Computed values

PET-OMAD-S (machine-learned potential) predicts that SrZnPd$_2$Ga (space group #119) (remark: without LO-TO splitting) has a highest phonon wavenumber at q = 0 (without LO–TO splitting) of 194 cm⁻¹.